Formula  Symmetry  Case  Theory  Remark  Formation enthalpy [eV]
SnGeSi14  Cm  neutral Si vacancy (site 13 of 14), 48-atom cell, from the pure elements  DFT-PBEsol  doubtful  2.99
Zr3TaC2N2  R-3m  neutral N vacancy, 32-atom cell, from the pure elements  DFT-HSE06  doubtful: it includes the strain energy of another functional's geometry  3.05
CaGa₂Al intermetallic  Pnma  neutral antisite Ca on the Ga sublattice (CaGa) (4-fold site), relative to the pure elements, supercell of 32 atoms  PET-OMAD-S (machine-learned potential)  -  1.31
TaNb14Ir  Cmmm  neutral Nb vacancy (site 6 of 6), 32-atom cell, from the pure elements  optPBE-vdW  doubtful: it includes the strain energy of another functional's geometry  2.84
SrMgRh4  F-43m  neutral O interstitial, 24-atom cell, from the pure elements  MACE-MPA-0 (machine-learned potential)  -  -1.52
Au₁₄AgAl intermetallic  P4/mmm  neutral Au vacancy defect (VAu) (site 4 of 5), relative to the pure elements, supercell of 32 atoms  DFT-HSE06  doubtful: it includes the strain energy of another functional's geometry  0.59
SrCu  Pnma  neutral B interstitial, 32-atom cell, Cu-rich  DFT-r2SCAN  -  1.18
W₂Mo₇Pt₃ intermetallic  Pm  neutral antisite Pt on the W sublattice (PtW), relative to the pure elements, supercell of 24 atoms  DFT-PBEsol  -  -0.85